Relaxed structures from a DFT study of a Ga dangling bond (backed by two As and one O) near the interface of Al2O3 on cation-terminated In0.5Ga0.5As(001)

They can include metastable forms and reference structures, such as a clean host or a free molecule. Learned potentials proposed many of the starting structures, and made any amorphous part.

A reaction's end (Al58As48ClGa28H3In28O99), relaxed in r2SCAN:
265
Lattice="11.849 0 0 0 11.7451 0 0.4268 0.5867 31.418" pbc="T T T"
In 0.501 0.101 0.091
Ga 9.071 3.131 0.088
O 7.866 10.586 0.109
In 11.408 6.621 0.284
Ga 2.511 3.277 0.4
In 6.317 0.181 0.7
Ga 2.955 9.187 0.891
Ga 8.965 9.259 0.876
As 4.379 4.692 1.504
As 10.263 4.715 1.677
As 1.576 7.466 1.824
As 7.518 7.454 1.768
As 7.919 1.806 1.93
As 10.576 10.742 1.911
As 1.59 1.63 1.96
As 4.481 10.659 2.027
In 5.983 3.247 3.095
In 11.851 3.247 3.223
Ga 3.106 6.046 3.18
Ga 8.901 6.077 3.265
In 6.025 8.973 3.329
In 0.121 9.085 3.336
Ga 3.048 0.34 3.444
Ga 9.204 0.335 3.405
As 4.5 1.804 4.75
As 1.709 4.641 4.676
As 7.552 4.632 4.732
As 4.358 7.561 4.735
As 10.322 7.565 4.703
As 7.689 10.527 4.681
As 1.726 10.521 4.819
As 10.413 1.83 4.889
In 6.074 0.241 6.165
Ga 3.078 3.224 6.189
Ga 8.94 3.229 6.248
In 0.117 6.129 6.157
In 6.013 6.144 6.2
Ga 3.067 9.053 6.246
Ga 8.994 9.059 6.179
In 0.15 0.282 6.271
As 7.611 1.724 7.69
As 1.748 1.766 7.696
As 4.419 4.681 7.671
As 10.352 4.69 7.661
As 1.681 7.597 7.676
As 7.617 7.625 7.659
As 4.453 10.546 7.657
As 10.345 10.536 7.654
Ga 3.096 0.274 9.129
Ga 8.996 0.258 9.129
In 6.016 3.213 9.139
In 11.943 3.211 9.135
Ga 3.057 6.139 9.121
Ga 8.997 6.163 9.11
In 6.024 9.082 9.146
In 11.927 9.073 9.133
As 4.433 1.745 10.609
As 10.359 1.722 10.601
As 1.678 4.71 10.59
As 7.634 4.705 10.576
As 4.431 7.579 10.593
As 10.353 7.591 10.611
As 7.633 10.544 10.601
As 1.682 10.563 10.566
Ga 3.044 3.239 12.016
Ga 9.004 3.241 12.026
Ga 3.019 9.051 11.984
In 6.076 0.312 12.061
In 11.954 0.26 12.093
In 6.059 6.154 12.094
In 11.955 6.151 12.114
Ga 8.976 9.05 12.052
As 4.409 10.514 13.367
As 1.667 1.834 13.496
As 7.65 1.831 13.511
As 4.424 4.669 13.501
As 10.327 10.496 13.514
As 10.369 4.651 13.564
As 7.662 7.602 13.594
As 1.679 7.665 13.566
Ga 3.088 0.286 14.747
Ga 9.008 0.309 14.9
Ga 3.065 6.141 14.939
In 5.996 9.153 14.91
In 5.98 3.211 15.02
In 11.943 3.228 15.118
Ga 9.029 6.082 15.072
In 11.817 9.006 15.082
As 1.623 10.722 16.204
As 4.504 1.488 16.331
As 7.467 10.79 16.307
As 4.504 7.58 16.389
As 10.385 1.592 16.503
As 7.657 4.562 16.53
As 1.774 4.738 16.486
As 10.384 7.455 16.691
Ga 2.91 9.078 17.41
Ga 8.766 9.14 17.495
Ga 3.074 2.936 17.609
In 6.433 6.469 17.786
In 0.448 0.498 18.018
Ga 8.898 2.847 17.993
O 1.53 8.033 18.146
In 6.09 0.423 18.278
In 0.501 6.216 18.303
O 7.384 8.194 18.385
O 1.629 2.151 18.569
O 7.872 1.518 18.901
O 4.344 3.363 18.919
H 9.667 3.732 19.008
O 2.818 10.056 19.084
O 8.761 10.194 19.116
O 3.37 6.05 19.492
O 4.335 0.73 19.584
Al 1.36 9.019 19.581
O 5.733 10.281 19.664
O 0.737 4.649 19.753
Al 4.586 4.87 19.764
O 6.077 5.862 19.775
Al 7.23 9.333 19.751
O 11.502 9.353 19.819
O 11.707 11.773 19.952
Al 1.167 2.982 20.054
Al 10.214 10.67 20.114
Al 4.049 10.819 20.14
Al 4.386 2.28 20.55
O 11.811 6.985 20.464
Al 8.051 1.495 20.717
O 11.49 2.52 20.809
O 6.296 2.219 20.859
O 2.283 8.354 20.938
Al 3.113 6.845 20.977
O 9.614 0.513 21.085
O 2.619 2.964 21.066
Al 0.482 5.536 21.24
O 7.215 8.24 21.183
O 4.781 4.049 21.346
Al 6.216 6.743 21.344
Al 11.025 8.365 21.328
O 9.611 9.579 21.412
O 8.596 3.118 21.47
Al 11.464 0.864 21.62
O 3.219 10.65 21.802
Al 10.322 3.3 21.933
Al 6.729 3.715 21.865
O 7.375 11.936 21.866
O 2.147 5.691 21.98
O 4.568 6.962 21.963
O 4.321 1.239 22.15
O 10.983 4.928 22.221
O 6.955 5.461 22.328
O 1.282 0.951 22.382
Al 3.088 4.101 22.42
Al 6.012 1.113 22.543
O 9.913 7.411 22.454
Al 8.512 8.572 22.482
O 0.36 9.068 22.511
Al 2.178 9.279 22.463
Al 9.015 11.485 22.763
Al 2.906 12.143 22.82
O 10.897 11.453 23.004
O 11.04 2.339 23.245
O 6.549 2.718 23.306
Al 10.299 6.045 23.474
O 1.622 3.767 23.589
O 2.9 8.127 23.624
O 4.177 4.779 23.666
O 8.567 9.976 23.658
Al 1.065 2.077 23.793
Al 3.807 6.578 23.774
O 7.623 7.694 23.815
Al 11.826 10.236 23.807
O 8.877 1.164 23.892
Al 7.308 5.99 24.015
O 1.802 10.346 24.071
O 8.973 5.179 24.22
O 6.202 0.47 24.295
O 2.813 1.315 24.365
O 11.763 6.378 24.434
Al 7.371 1.781 24.518
Al 1.194 5.12 24.713
O 5.284 6.819 24.708
Al 10.328 1.68 24.886
Al 8.189 8.944 25.081
Al 2.409 8.99 25.095
O 12.112 1.457 25.235
Al 5.045 4.707 25.222
O 6.813 4.816 25.239
O 2.634 5.963 25.224
O 11.03 9.564 25.223
O 6.358 9.551 25.346
O 9.476 7.567 25.555
Al 8.541 4.146 25.699
Al 11.408 7.779 25.709
O 10.247 3.364 25.775
Al 5.396 8.173 25.849
Al 6.091 11.24 25.753
Al 3.689 1.509 25.91
O 4.613 3.081 25.926
O 7.857 2.514 25.977
O 9.738 0.493 26.241
O 1.251 8.331 26.22
O 3.737 8.756 26.215
O 1.051 4.307 26.294
O 4.572 11.787 26.452
O 8.59 9.712 26.676
Al 10.289 10.515 26.674
Al 0.78 1.057 26.844
O 4.521 5.41 26.878
Al 2.634 5.113 27.005
O 11.145 6.567 27.05
Al 11.437 3.657 27.068
Al 9.38 6.642 27.057
O 6.535 7.547 27.094
O 12.101 11.189 27.077
O 6.95 12.019 27.134
O 2.419 1.512 27.177
Al 8.434 1.299 27.318
O 8.727 5.028 27.257
Al 2.614 8.097 27.601
Al 4.862 3.676 27.702
O 11.492 2.043 27.827
O 1.926 6.455 27.975
Al 7.626 8.871 28.018
Al 5.563 6.384 28.126
O 3.124 3.84 28.206
O 10.83 9.413 28.164
Al 5.36 12.042 28.204
O 4.949 2.054 28.329
Al 12.115 6.199 28.443
O 8.845 7.476 28.45
O 4.165 7.604 28.444
O 8.331 2.614 28.533
O 6.215 4.705 28.468
O 6.064 9.82 28.517
Al 0.388 10.344 28.588
Al 7.935 4.267 28.732
O 11.73 4.488 28.665
O 1.985 9.507 28.703
O 9.3 12.113 28.809
Al 3.105 2.023 28.904
O 3.768 11.862 29.126
Al 10.753 1.26 29.257
Al 9.997 8.46 29.439
H 6.955 1.407 29.529
Al 5.211 8.604 29.456
O 8.47 9.534 29.479
O 6.211 7.165 29.747
O 11.449 7.189 29.677
O 6.659 12.235 29.749
O 1.46 2.027 29.799
Al 3.043 10.471 29.782
Al 8.174 11.184 29.774
O 11.773 11.607 29.778
Al 0.541 3.51 30.012
O 8.496 4.888 30.371
O 10.803 2.638 30.521
O 3.683 2.655 30.597
H 4.654 2.735 30.618
O 4.196 9.385 30.622
Cl 6.386 3.131 31.066
O 1.405 4.588 31.082
O 10.424 8.802 31.173
O 2.192 10.802 31.281
In 6.979 6.193 31.399

A reaction's end (Al58As48ClGa28H3In28O99), relaxed in r2SCAN:
265
Lattice="11.849 0 0 0 11.7451 0 0.4268 0.5867 31.418" pbc="T T T"
In 0.483 0.138 0.041
In 6.451 5.591 0.017
Ga 9.081 3.128 0.123
O 7.942 10.605 0.12
In 11.443 6.532 0.28
In 6.137 0.026 0.478
Ga 2.505 3.702 0.579
Ga 2.938 9.147 0.879
Ga 9 9.266 0.854
As 7.64 1.792 1.685
As 10.23 4.701 1.706
As 1.679 1.715 1.821
As 4.399 4.888 1.825
As 7.528 7.46 1.755
As 1.551 7.46 1.859
As 10.575 10.793 1.892
As 4.474 10.55 2.068
Ga 9.029 0.367 3.236
In 5.962 3.247 3.177
In 11.862 3.207 3.186
Ga 8.877 6.088 3.27
In 0.094 9.123 3.329
Ga 3.053 0.343 3.374
Ga 3.05 6.18 3.408
In 6.017 8.908 3.356
As 1.644 4.632 4.718
As 10.303 7.587 4.696
As 7.65 10.537 4.65
As 4.457 1.784 4.761
As 10.299 1.82 4.768
As 7.546 4.647 4.754
As 1.7 10.572 4.798
As 4.353 7.637 4.882
In 6.05 0.238 6.163
In 11.906 0.306 6.196
Ga 3.036 3.215 6.202
Ga 8.936 3.239 6.234
In 11.919 6.148 6.18
Ga 8.972 9.085 6.161
In 5.991 6.124 6.251
Ga 3.03 9.146 6.297
As 10.318 10.55 7.646
As 7.597 1.732 7.675
As 1.674 1.756 7.671
As 4.382 4.662 7.69
As 10.323 4.695 7.675
As 1.653 7.624 7.677
As 7.602 7.642 7.657
As 4.435 10.592 7.702
Ga 3.045 0.302 9.137
Ga 8.971 0.268 9.125
In 6.001 3.205 9.144
In 11.921 3.219 9.141
Ga 3.029 6.153 9.12
Ga 8.969 6.175 9.116
In 11.896 9.088 9.134
In 6.003 9.087 9.153
As 10.336 1.728 10.602
As 4.4 1.757 10.614
As 1.656 4.721 10.591
As 7.61 4.71 10.578
As 4.409 7.582 10.594
As 10.33 7.601 10.614
As 1.654 10.57 10.572
As 7.613 10.552 10.603
Ga 8.985 3.246 12.027
Ga 3.025 3.254 12.022
Ga 2.998 9.056 11.984
In 6.048 0.316 12.058
In 11.93 0.268 12.098
In 6.038 6.158 12.097
In 11.933 6.159 12.116
Ga 8.955 9.059 12.056
As 4.39 10.516 13.37
As 1.649 1.84 13.497
As 7.629 1.833 13.508
As 4.408 4.674 13.508
As 10.309 10.5 13.519
As 10.354 4.652 13.566
As 7.647 7.603 13.595
As 1.664 7.666 13.569
Ga 3.071 0.291 14.748
Ga 8.993 0.316 14.901
Ga 3.052 6.144 14.945
In 5.982 9.155 14.908
In 5.967 3.212 15.021
In 11.931 3.233 15.123
Ga 9.014 6.082 15.075
In 11.804 9.01 15.082
As 1.609 10.723 16.206
As 4.5 1.481 16.329
As 7.463 10.784 16.306
As 4.499 7.579 16.39
As 10.372 1.596 16.508
As 7.645 4.558 16.533
As 1.773 4.73 16.492
As 10.378 7.451 16.688
Ga 2.905 9.078 17.401
Ga 8.765 9.135 17.494
Ga 3.082 2.928 17.617
In 6.426 6.465 17.791
In 0.436 0.498 18.022
Ga 8.885 2.844 18.005
O 1.531 8.024 18.139
In 6.097 0.412 18.272
In 0.498 6.21 18.3
O 7.388 8.185 18.384
O 1.634 2.141 18.57
O 7.865 1.514 18.918
O 4.358 3.35 18.927
H 9.651 3.736 19.017
O 2.822 10.045 19.078
O 8.761 10.19 19.115
O 3.394 6.04 19.497
O 4.35 0.719 19.582
Al 1.367 9.004 19.578
O 5.742 10.268 19.661
O 0.758 4.646 19.753
Al 4.604 4.856 19.772
O 6.095 5.847 19.783
Al 7.237 9.321 19.752
O 11.514 9.354 19.815
O 11.684 11.779 19.953
Al 1.178 2.975 20.055
Al 10.212 10.667 20.116
Al 4.06 10.805 20.129
O 11.822 6.981 20.458
Al 4.404 2.263 20.558
Al 8.04 1.491 20.737
O 11.49 2.523 20.79
O 6.304 2.221 20.888
O 2.292 8.335 20.932
Al 3.131 6.831 20.983
O 9.602 0.513 21.105
O 2.631 2.944 21.068
Al 0.496 5.534 21.237
O 7.223 8.233 21.185
Al 6.233 6.731 21.349
Al 11.032 8.363 21.32
O 4.783 4.041 21.359
O 9.619 9.572 21.406
O 8.594 3.117 21.486
Al 11.449 0.873 21.627
O 3.227 10.628 21.782
Al 10.326 3.306 21.916
Al 6.744 3.705 21.897
O 7.37 11.934 21.903
O 2.161 5.677 21.983
O 4.585 6.939 21.973
O 4.337 1.213 22.15
O 10.997 4.925 22.218
O 6.961 5.454 22.347
O 1.285 0.933 22.361
Al 3.109 4.089 22.415
O 9.921 7.409 22.439
Al 8.524 8.574 22.481
O 0.368 9.071 22.503
Al 2.188 9.26 22.454
Al 6.016 1.103 22.595
Al 9.006 11.502 22.791
Al 2.908 12.115 22.79
O 10.888 11.458 23.025
O 11.043 2.315 23.207
O 6.548 2.711 23.349
Al 10.307 6.054 23.465
O 1.639 3.75 23.576
O 2.921 8.111 23.614
O 4.198 4.749 23.687
O 8.581 9.978 23.663
Al 1.082 2.064 23.764
Al 3.848 6.565 23.79
O 7.644 7.698 23.815
Al 11.838 10.239 23.804
O 8.849 1.18 23.932
Al 7.305 6.003 24.033
O 1.824 10.342 24.051
O 8.99 5.186 24.214
O 2.84 1.286 24.331
O 6.184 0.472 24.367
O 11.787 6.391 24.4
Al 7.347 1.792 24.603
Al 1.2 5.123 24.674
O 5.328 6.817 24.71
Al 10.344 1.664 24.856
Al 8.213 8.94 25.086
Al 2.444 8.992 25.077
O 12.122 1.425 25.187
Al 5.098 4.612 25.212
O 6.852 4.785 25.231
O 2.65 5.952 25.208
O 11.054 9.555 25.221
O 6.394 9.544 25.374
O 9.512 7.564 25.531
O 10.278 3.335 25.735
Al 8.591 4.14 25.68
Al 11.449 7.78 25.68
Al 3.741 1.427 25.849
Al 6.118 11.219 25.836
O 4.714 2.973 25.921
Al 5.437 8.159 25.879
O 7.873 2.524 26.069
O 1.29 8.323 26.196
O 3.77 8.762 26.194
O 9.788 12.229 26.237
O 1.025 4.331 26.25
O 4.615 11.78 26.55
O 8.625 9.69 26.69
Al 10.315 10.494 26.695
Al 0.742 1.023 26.798
Al 2.633 5.109 26.94
O 4.558 5.338 26.867
O 11.194 6.597 27.036
Al 9.431 6.656 27.037
O 12.106 11.154 27.046
O 2.415 1.384 27.073
Al 11.441 3.671 27.06
O 6.617 7.462 27.055
O 8.854 5.017 27.229
O 6.989 12.056 27.177
Al 8.514 1.255 27.334
Al 2.643 8.092 27.574
Al 4.892 3.645 27.681
O 11.598 2.073 27.836
O 3.072 3.725 27.995
O 1.964 6.442 27.955
Al 7.658 8.82 28.029
Al 5.652 6.301 28.088
O 10.847 9.448 28.228
O 6.399 4.576 28.288
Al 5.468 12.082 28.337
Al 12.152 6.213 28.432
O 4.21 7.549 28.37
O 6.072 9.699 28.413
O 4.91 2.081 28.461
O 8.929 2.642 28.52
O 8.9 7.449 28.453
Al 12.234 10.423 28.616
Al 3.046 1.975 28.651
Al 8.105 4.199 28.679
O 11.795 4.498 28.666
O 1.988 9.53 28.679
O 9.286 12.024 28.786
Al 10.553 1.467 29.19
O 3.753 11.906 29.204
Al 5.22 8.546 29.409
Al 10.017 8.456 29.468
O 8.455 9.483 29.518
O 6.242 7.105 29.708
O 11.47 7.171 29.679
O 11.803 11.814 29.693
Al 3.045 10.449 29.774
Al 8.13 11.15 29.784
O 6.574 11.997 29.808
O 1.802 2.23 29.923
Al 0.651 3.583 30.045
Cl 4.483 4.56 30.315
O 8.313 4.704 30.423
O 10.917 2.697 30.57
O 4.196 9.345 30.582
H 4.289 1.064 30.665
H 4.919 2.462 30.663
O 1.359 4.783 31.134
O 10.467 8.773 31.197
O 4.675 1.743 31.276
O 2.184 10.798 31.268

A reaction's end (Al58As48ClGa28H3In28O99), relaxed in r2SCAN:
265
Lattice="11.849 0 0 0 11.7451 0 0.4268 0.5867 31.418" pbc="T T T"
In 0.437 0.122 0.007
Ga 9.072 3.129 0.121
H 5.511 3.221 0.121
O 7.992 10.589 0.085
In 11.43 6.566 0.254
Ga 2.475 3.327 0.42
In 6.261 11.711 0.537
Ga 2.917 9.169 0.841
Ga 9.053 9.281 0.854
As 4.438 4.703 1.438
As 10.255 4.706 1.689
As 7.778 1.722 1.801
As 1.576 7.436 1.802
As 7.579 7.504 1.787
As 1.564 1.616 1.925
As 10.616 10.765 1.926
As 4.428 10.627 2.015
In 5.985 3.219 3.092
In 11.841 3.224 3.219
Ga 3.104 6.036 3.172
Ga 9.13 0.338 3.334
Ga 8.911 6.069 3.274
In 6.002 8.973 3.318
In 0.132 9.071 3.329
Ga 3.022 0.341 3.43
As 4.486 1.793 4.737
As 1.711 4.619 4.658
As 7.547 4.617 4.715
As 4.358 7.541 4.724
As 10.328 7.561 4.701
As 7.672 10.519 4.663
As 10.36 1.809 4.842
As 1.722 10.513 4.815
In 0.122 6.118 6.148
In 6.064 0.233 6.155
In 0.113 0.274 6.236
Ga 3.07 3.208 6.186
Ga 8.932 3.217 6.237
In 6.007 6.121 6.195
Ga 3.063 9.044 6.24
Ga 8.985 9.054 6.167
As 10.35 4.678 7.646
As 7.61 7.613 7.644
As 4.45 10.534 7.65
As 10.333 10.528 7.645
As 1.722 1.749 7.671
As 7.601 1.716 7.681
As 4.41 4.667 7.667
As 1.679 7.588 7.669
Ga 3.079 0.263 9.114
Ga 8.986 0.251 9.125
In 6.009 3.202 9.14
In 11.937 3.199 9.13
Ga 3.053 6.129 9.12
Ga 8.994 6.154 9.099
In 6.021 9.071 9.141
In 11.919 9.066 9.125
As 4.419 1.733 10.598
As 10.352 1.714 10.596
As 1.671 4.701 10.584
As 7.63 4.698 10.568
As 4.427 7.571 10.589
As 10.347 7.582 10.603
As 7.626 10.535 10.597
As 1.673 10.554 10.559
Ga 3.037 3.23 12.014
Ga 8.998 3.235 12.025
Ga 3.013 9.044 11.982
Ga 8.971 9.043 12.05
In 6.065 0.304 12.057
In 11.948 0.253 12.091
In 6.056 6.146 12.093
In 11.948 6.143 12.114
As 4.4 10.508 13.368
As 1.659 1.828 13.496
As 7.641 1.825 13.507
As 4.419 4.659 13.498
As 10.322 10.489 13.512
As 10.364 4.643 13.565
As 7.658 7.595 13.591
As 1.674 7.658 13.563
Ga 3.08 0.282 14.751
Ga 9.002 0.304 14.9
Ga 3.061 6.134 14.939
In 5.994 9.15 14.91
In 5.975 3.205 15.024
In 11.937 3.222 15.126
Ga 9.025 6.077 15.076
In 11.815 9.003 15.085
As 1.614 10.722 16.211
As 4.5 1.48 16.335
As 7.463 10.788 16.307
As 4.503 7.575 16.386
As 10.377 1.585 16.51
As 7.652 4.558 16.533
As 1.774 4.731 16.488
As 10.383 7.451 16.692
Ga 2.911 9.077 17.408
Ga 8.768 9.141 17.497
Ga 3.074 2.929 17.621
In 6.43 6.467 17.792
In 0.44 0.493 18.037
Ga 8.888 2.837 18.007
O 1.53 8.032 18.141
In 6.087 0.419 18.29
In 0.508 6.213 18.309
O 7.386 8.193 18.383
O 1.623 2.149 18.573
O 7.859 1.517 18.92
O 4.345 3.354 18.927
H 9.659 3.728 19.015
O 2.824 10.052 19.082
O 8.761 10.2 19.114
O 3.369 6.041 19.492
O 4.336 0.728 19.595
Al 1.362 9.017 19.577
O 5.739 10.283 19.661
O 0.735 4.649 19.756
Al 4.585 4.862 19.771
O 6.074 5.859 19.777
Al 7.235 9.331 19.751
O 11.509 9.363 19.814
O 11.692 11.787 19.972
Al 1.163 2.98 20.06
Al 10.211 10.679 20.125
Al 4.052 10.815 20.144
O 11.81 6.985 20.459
Al 4.386 2.271 20.572
Al 8.032 1.498 20.743
O 11.482 2.528 20.806
O 6.289 2.224 20.885
O 2.28 8.345 20.933
Al 3.11 6.836 20.978
O 9.597 0.518 21.106
O 2.614 2.956 21.072
Al 0.474 5.537 21.244
O 7.215 8.239 21.18
Al 6.215 6.743 21.345
Al 11.027 8.369 21.323
O 4.77 4.047 21.356
O 9.614 9.571 21.401
O 8.585 3.122 21.489
Al 11.454 0.884 21.652
O 3.225 10.638 21.798
Al 10.315 3.306 21.937
Al 6.725 3.712 21.895
O 7.36 11.943 21.901
O 2.14 5.685 21.979
O 4.566 6.958 21.961
O 4.316 1.225 22.172
O 10.978 4.93 22.228
O 6.942 5.464 22.338
O 1.285 0.942 22.397
Al 3.083 4.1 22.422
O 9.92 7.417 22.451
Al 8.518 8.578 22.479
O 0.362 9.081 22.507
Al 2.181 9.271 22.454
Al 6 1.107 22.597
Al 8.999 11.514 22.792
Al 2.901 12.114 22.845
O 10.882 11.464 23.027
O 11.044 2.316 23.226
O 6.536 2.717 23.343
Al 10.296 6.059 23.481
O 1.629 3.762 23.6
O 2.901 8.123 23.62
O 4.177 4.779 23.668
O 8.573 9.987 23.654
Al 1.089 2.069 23.811
Al 3.821 6.58 23.785
O 7.625 7.71 23.81
Al 11.834 10.25 23.806
O 8.852 1.196 23.919
Al 7.278 6.014 24.026
O 1.822 10.36 24.053
O 8.96 5.2 24.212
O 6.187 0.473 24.357
O 2.819 1.294 24.388
O 11.779 6.381 24.421
Al 7.346 1.79 24.583
Al 1.202 5.122 24.721
O 5.309 6.832 24.694
Al 10.337 1.677 24.877
Al 2.431 9.007 25.085
Al 8.191 8.959 25.075
O 12.117 1.47 25.246
Al 5.052 4.657 25.209
O 6.813 4.8 25.224
O 2.648 5.959 25.236
O 11.049 9.578 25.224
O 6.373 9.56 25.361
O 9.501 7.581 25.515
O 10.247 3.366 25.728
Al 8.548 4.15 25.672
Al 11.432 7.796 25.683
Al 6.077 11.235 25.832
Al 3.699 1.472 25.941
O 4.622 3.049 25.922
Al 5.418 8.175 25.858
O 7.835 2.534 26.048
O 9.743 0.497 26.231
O 1.272 8.339 26.2
O 3.753 8.761 26.203
O 1.047 4.316 26.306
O 4.563 11.768 26.525
O 8.607 9.697 26.68
Al 10.295 10.523 26.682
Al 0.77 1.077 26.868
O 4.549 5.379 26.865
Al 2.648 5.115 27.012
O 11.165 6.596 27.025
Al 9.404 6.663 27.015
O 6.588 7.485 27.046
Al 11.409 3.666 27.053
O 12.1 11.201 27.071
O 2.414 1.529 27.189
O 8.779 5.044 27.212
O 6.953 12.044 27.184
Al 8.457 1.284 27.335
Al 2.616 8.104 27.581
Al 4.894 3.667 27.686
O 11.486 2.069 27.83
O 1.931 6.462 27.969
Al 7.635 8.829 28.005
Al 5.615 6.344 28.083
O 3.157 3.857 28.229
O 10.831 9.434 28.184
O 4.955 2.064 28.327
Al 5.429 12.083 28.346
O 6.323 4.659 28.392
Al 12.118 6.204 28.418
O 8.873 7.448 28.438
O 4.177 7.56 28.395
O 6.058 9.711 28.407
O 8.783 2.669 28.521
Al 12.207 10.408 28.61
Al 8.068 4.259 28.691
O 11.711 4.503 28.654
O 1.972 9.541 28.681
O 9.224 12.04 28.766
Al 3.118 2.045 28.893
Al 10.539 1.396 29.207
O 3.747 11.932 29.198
Al 10.002 8.457 29.435
Al 5.196 8.577 29.407
O 8.438 9.47 29.504
O 6.207 7.137 29.715
O 11.447 7.171 29.663
O 11.67 11.713 29.737
O 1.488 2.069 29.793
Al 3.033 10.495 29.755
Al 8.094 11.134 29.751
O 6.529 11.955 29.857
Al 0.537 3.525 29.992
O 8.479 4.872 30.388
O 3.72 2.73 30.627
O 10.815 2.672 30.566
O 4.181 9.382 30.573
Cl 6.389 2.923 30.669
H 4.168 2.028 31.104
O 1.397 4.632 31.058
O 10.464 8.777 31.17
O 2.143 10.794 31.249
In 7.117 6.344 31.367
